the reaction CoH(PF3)4* → CoH(PF3)3* + PF3* on Si-terminated CoSi2(111) precovered with 2.7 N(CH3)2 per nm², 1.49 nm² cell; rev-vdW-DF2; Co-P bond length in the transition state (breaking bond): 3.19 Å; absolute value of the transition-state imaginary frequency, frozen slab: 33 cm-1; net Bader charge of the adsorbate at the transition state: -0.84 e; ΔZPE‡ (forward): -0.12 eV
outward diffusion of O at the Ru(10-11) surface, the most weakly bound atom of an adsorbed layer of 10.6 O atoms/nm² (7 per cell), with the others left on the surface, from its most stable site up to 2.15 Å deep to that on the surface; rev-vdW-DF2 (remark: not checked against measurements; a host atom moved far off its site); E$_a$ (overall, without ZPE): 0.36 eV; zero-point energy (ZPE) contribution to the activation barrier: -0.03 eV; attempt frequency at 300 °C: 8e+12 s⁻¹
F-43m phase of AlAs with C-for-As substitution at 6.25% of the As positions (doping level 1.4×10²¹ cm⁻³), periodic dopants in the neutral charge state, lattice vectors of the r2SCAN-relaxed undoped host, spin-orbit effects omitted; r2SCAN (remark: not checked against measurements); Fermi level penetration into the valence band (rigid bands of the pure host, same hole density): 0.228 eV; Fermi-level density of states N(E$_F$) for the same number of holes in rigid host bands: 9e+21 per eV per cm³
adsorbed SiH$_3$OCH$_3$ on the silicon-terminated (210) surface of HfSi (indexed with b < c < a); rev-vdW-DF2; ΔZPE of adsorption: 0.02 eV; q$_{ads}$ (Bader): -0.65 e; adsorption-induced work function shift Δφ for a surface area of 1.07 nm² per adsorbate: -0.32 eV; harmonic ν$_{max}$ of the adsorbate: 3026 cm-1
orthorhombic nickel silicide (Ni$_2$Si) [Pnma], Co diffusion via vacancies, Ni sublattice, paired with V_Ni, lattice parameters b < a < c; r2SCAN; Q$_B$(Co, TS) from Bader charge analysis: -0.18 e; magnetic moment of Co at the transition state: 1.11 Bohr magnetons; relaxation volume at the saddle point: -1.2 Å3; shortest Co-Si interatomic distance at the saddle point: 2.19 Å; shortest Co-Ni interatomic distance at the saddle point: 2.48 Å
the gas-phase protolysis SiBr2(NH2)2 + NH3 → SiBr(NH2)3 + HBr; PW6B95-D3(BJ)//ωB97X-D3(BJ); enthalpy of reaction at 298 K: 28.0 kJ mol⁻¹
monoclinic HfO$_2$ [P2$_1$/c], vacancy–Sr complex (VO–SrHf), at the O site with 3 Hf neighbors (average distance 2.08 Å), spin moment 0 μB in the +2 charge state and 1 μB in the +1 charge state, with the +1 charge state in a metastable structure; HSE06 (remark: one charge is never the lowest (negative U); such energies were too low in their lab check); vertical PL energy, conduction band electron captured by the defect at q = +2: 0.60 eV; E$_{opt}$ (vertical), electron photoionization to the conduction band from charge +1: 3.17 eV
cubic AlAs, vacancy–Te complex (VAs–TeAs), most favourable atomic arrangement for each defect charge; r2SCAN (remark: the pair may not be bound; not checked against measurements); E(0/+2) - E$_{VBM}$: 0.72 eV; pressure coefficient of the (+2/0) transition level relative to the valence band maximum: -49 meV/GPa; shift per unit pressure of the (+2/0) trap depth measured from the conduction band edge, E$_C$ − E$_T$: 29 meV/GPa
diffusion of the W self-interstitial along the coincidence interface of tetragonal WSi2(110) with Ti-terminated TiN(111), 4:9 heterointerface supercell, azimuthal angle 0.2°, misfit strain of 1.2% and 0.4% accommodated in TiN; r2SCAN (remark: this method missed its lab check; an idealized interface; may depend on the cell's width; the defect's lowest form includes an antisite, and might come apart); energy of the defect at the boundary minus that of the same defect in bulk WSi$_2$: -3.85 eV
elementary step Ni(CH$_2$CHCH$_2$)* + * → Ni* + CH$_2$CHCH$_2$* on Ni(111); rev-vdW-DF2; Ni-C bond length in the transition state (breaking bond): 2.65 Å; absolute value of the transition-state imaginary frequency, frozen slab: 52 cm-1; net Bader charge of the adsorbate at the transition state: -0.16 e; ΔZPE‡ (forward): -0.05 eV
tetragonal zinc tin oxide (Zn$_2$SnO$_4$) [P4$_1$22], Ba dopant on a Zn site (BaZn), at the 4c position, 4 × O at ⟨d⟩ = 1.99 Å; HSE06 (remark: a charge may not be stable; the host's gap may be too narrow); E(+1/+2) - E$_{VBM}$: 0.09 eV; E$_{CBM}$ - E(+1/+2): 3.22 eV; E(0/+1) - E$_{VBM}$: 0.19 eV; E$_{CBM}$ - E(0/+1): 3.12 eV
Ga-Zn-O in the amorphous phase (Ga:Zn at. ratio 2:1), O atom (bonded to 2 Ga and 1 Zn; 3.68 Å from the defect) at interstitial H (charge -1; as H on metal; nearest metals Zn at 1.6 Å, Ga at 1.9 Å, Ga at 2.9 Å, Ga at 2.9 Å and Ga at 3.0 Å); r2SCAN (remark: not checked against measurements; a learned potential made the glass; usually not the lowest form at this charge; without the cell's charged background, about 0.2 eV higher per unit of positive charge; with the core hole its sign may differ); initial-state O 1s core-level shift (CLS) from the mean O binding energy in the defect-free film: -0.38 eV; O 1s BE shift (initial state only, same atom, defective minus pristine): -0.08 eV
bare iridium (111) substrate, band of the Ir-F stretch of F bonded to Ir (mixed with the skeletal bend at B bonded to two F and Ir; one mode per cell) at the reacting site before the step F* + BF2* → BF3 (earlier: BF3 dissociates at its bond to F), 1.0 nm² per periodic cell; rev-vdW-DF2 (remark: not checked against measurements); IR intensity per cell with the field normal to the surface: 3.7 km/mol
V_O–NH complex near the a-Al$_2$O$_3$/β-Ga$_2$O$_3$($\bar{2}$01) interface, 1.1 Å deep in a-Al$_2$O$_3$, measured from interface 1; r2SCAN (remark: one site in one model; shallow levels aren't counted; the passivant doesn't stay bonded at the defect; a charge that is stable in HSE06 wasn't tried in r2SCAN; its depth differs with its charge); stable charge state at E$_F$ = VBM of β-Ga$_2$O$_3$: 2 e; most stable charge state q with Fermi level at the conduction-band minimum of β-Ga$_2$O$_3$: 0.00 e
IrSi [Pnma], Co migration by the vacancy mechanism, on Ir's site, paired with a vacancy of Ir, axes b < a < c; optB86b-vdW on r²SCAN geometries (remark: not checked against measurements; activation energies built on it missed their lab check); energy barrier for migration parallel to [010]: 2.57 eV; upper limit of the migration energy within the (100) plane: 2.73 eV; upper bound on the 3D migration barrier: 2.96 eV; E$_{saddle}$,max (solute hops) − E$_{min}$ (solute–vacancy pair): 2.57 eV
AlN(10$\bar{1}$0) with 1 ML NH$_2$ atop surface Al and 1 ML H atop surface N (one per site), band of the rock of NH2 bonded to Al (the lower in wavenumber of 2 such; 2 modes per cell) at the reacting site after the step N-H* + HfCl4 → N-HfCl3* + HCl, 0.9 nm² per periodic cell; rev-vdW-DF2 (remark: not checked against measurements; the product may have lower forms; less sure, as it couples to atoms that were held); IR intensity per cell with the field normal to the surface: 0.5 km/mol